Calculated properties

diamond cubic Si, Ga on a lattice site neighboring Ga on a lattice site, charge -1, spin 1/2, about D3d symmetry, nucleus: Si with 4 Si at 2.35 to 2.36 Å, 7.61 Å from the atom with the most spin, mean of 6 alike; r2SCAN on HSE06 geometries (remark: the isotropic part lacks core polarization); isotropic ²⁹Si hyperfine parameter A<sub>iso</sub>: -3.75 MHz; silicon-29 dipolar hyperfine coupling constant (A∥ − A<sub>iso</sub>)/2: -1.04 MHz
4H-SiC (P63mc), Al on Si's site next to interstitial C, 4H polytype, charge 0, spin 1/2, on the quasi-cubic site of Si, about Cs symmetry, nucleus: Si with 4 C at 1.85 to 1.90 Å, 4.54 Å from the atom with the most spin, mean of 2 alike; PBEsol on HSE06 geometries (remark: rough, as it's sensitive to the k-mesh; the isotropic part lacks core polarization); isotropic ²⁹Si hyperfine parameter A<sub>iso</sub>: -15.6 MHz; silicon-29 dipolar hyperfine coupling constant (A∥ − A<sub>iso</sub>)/2: -0.98 MHz